Zr3Al [Pm-3m], substrate: Mg(0001) by DFT (r2SCAN) -> misfit strain for the best simple lattice match to Mg(0001) 2.8 %, ε_misfit on Mg(0001) (best match with symmetry retained) 2.8 %, misfit strain ε on Mg(0001) (optimal simple match with symmetry preserved) 2.8 %, smallest commensurate supercell area on Mg(0001) with at most 2% strain 236 Å²
Gd2ZnTiO6 [P21/c] by DFT (r2SCAN) -> bulk modulus K 183 GPa
F-43m BAs(110) on I4/mmm Na4OI2(001) by r²SCAN+rVV10 with HSE06 band edges -> Ev(BAs) - Ev(Na₄OI₂) 0.218 eV, Ec(BAs) - Ec(Na₄OI₂) -1.75 eV
cubic trichromium silicide (100) on a tetragonal Ca₂ZnN₂ (001) substrate by r²SCAN+rVV10 (remark: this method failed a lab check: work of separation) -> work of separation 2.26 J m-2
pyrite-type PdAs₂ by DFT (r2SCAN) -> ΔHf -0.35 eV per atom
cubic ruthenium aluminide (110) deposited on rhombohedral AgScO₂ (011̄2) by r²SCAN+rVV10 with HSE06 band edges (remark: this method failed a lab check: a barrier's change between two metals on one substrate) -> electron barrier height 1.33 eV, hole barrier height 2.19 eV
tetragonal tungsten monoboride (001) deposited on tetragonal Cu₂CdGeTe₄ (001) by r²SCAN+rVV10 with HSE06 band edges (remark: this method failed a lab check: a barrier's change between two metals on one substrate) -> electron barrier height 0.119 eV, hole barrier height 0.406 eV
cubic zirconia (110) on a cubic calcium pyrotantalate (110) substrate by r²SCAN+rVV10 -> work of separation 1.71 J m-2, shortest interatomic distance across the interface 1.87 Å, interface dipole -0.147 eV
cubic LuMg (110) deposited on hexagonal SrIn₂P₂ (0001), fit 2 by r²SCAN+rVV10 with HSE06 band edges (remark: this method failed a lab check: a barrier's change between two metals on one substrate) -> electron barrier height 0.765 eV, hole barrier height 0.238 eV
Cmcm HfGe2(010) on Im-3m Mo(110) by r²SCAN+rVV10 -> work of separation 4.32 J m-2, shortest interatomic distance across the interface 2.55 Å, work function of HfGe₂ minus that of Mo -0.790 eV
cubic aluminum arsenide (110) on a cubic indium phosphide (110) substrate by r²SCAN+rVV10 -> work of separation 1.85 J m-2, shortest interatomic distance across the interface 2.37 Å, interface dipole 0.0896 eV
hexagonal chromium antimonide (0001) on a hexagonal aluminum nitride (112̄0) substrate by r²SCAN+rVV10 (remark: this method failed a lab check: work of separation) -> work of separation 2.16 J m-2
cubic potassium tantalate (110) on a cubic silicon (110) substrate by r²SCAN+rVV10 -> work of separation 1.67 J m-2, shortest interatomic distance across the interface 1.72 Å, interface dipole -2.78 eV
cubic aluminum (111) on a monoclinic niobium pentoxide (100) substrate by r²SCAN+rVV10 -> shortest interatomic distance across the interface 1.84 Å, interface dipole -0.854 eV
MnCo [Pm-3m] by DFT (r2SCAN) -> ΔHf -0.12 eV per atom
cubic calcium (111) on a cubic ruthenium monosilicide (100) substrate by r²SCAN+rVV10 -> shortest interatomic distance across the interface 2.67 Å, interface dipole -1.56 eV
hexagonal strontium (101̄1) on a cubic lanthanum monosulfide (100) substrate by r²SCAN+rVV10 -> work of separation 0.910 J m-2, shortest interatomic distance across the interface 2.92 Å, work function of Sr minus that of LaS 0.553 eV
tetragonal silver gallium sulfide (101)/monoclinic Ag₂ZnSiS₄ (010) interface by r²SCAN+rVV10 with HSE06 band edges -> Ev(AgGaS₂) - Ev(Ag₂ZnSiS₄) 0.374 eV, Ec(AgGaS₂) - Ec(Ag₂ZnSiS₄) -0.335 eV
CdS₀.₁₈₇₅Te₀.₈₁₂₅/Hg₀.₅Mg₀.₅S₀.₁₂₅Se₀.₁₂₅Te₀.₇₅ interface (substrate: CdTe(110)) by HSE06 + SOC -> Ec(Hg₀.₅Mg₀.₅S₀.₁₂₅Se₀.₁₂₅Te₀.₇₅) - Ec(CdS₀.₁₈₇₅Te₀.₈₁₂₅) -0.155 eV, Ev(CdS₀.₁₈₇₅Te₀.₈₁₂₅) - Ev(Hg₀.₅Mg₀.₅S₀.₁₂₅Se₀.₁₂₅Te₀.₇₅) 0.0634 eV, theoretical Eg(CdS₀.₁₈₇₅Te₀.₈₁₂₅) 1.04 eV, theoretical Eg(Hg₀.₅Mg₀.₅S₀.₁₂₅Se₀.₁₂₅Te₀.₇₅) 0.949 eV
tetragonal Si₃Ge (110) [diamond structure (100)] on an orthorhombic molybdenum trioxide (100) substrate by r²SCAN+rVV10 -> work of separation 2.14 J m-2, shortest interatomic distance across the interface 1.68 Å, interface dipole -2.08 eV
cubic YAg (100) on a tungsten (100) (Im3̄m) substrate, fit 4 by r²SCAN+rVV10 -> work of separation 3.71 J m-2, shortest interatomic distance across the interface 2.90 Å, work function of YAg minus that of W -0.808 eV
2D heterostructure bismuth oxychloride/MoSSe by HSE06 with r²SCAN's spin-orbit shift -> theoretical Eg(MoSSe) 1.94 eV, theoretical Eg(BiOCl) 3.51 eV
orthorhombic magnesium orthosilicate (100)/orthorhombic RbO (011) interface by r²SCAN+rVV10 with HSE06 band edges -> Ev(Mg₂SiO₄) - Ev(RbO) -2.35 eV, Ec(Mg₂SiO₄) - Ec(RbO) 0.934 eV
cubic lithium (110) on a cubic LaZn (110) substrate by r²SCAN+rVV10 -> work of separation 1.21 J m-2, shortest interatomic distance across the interface 2.65 Å, work function of Li minus that of LaZn 0.164 eV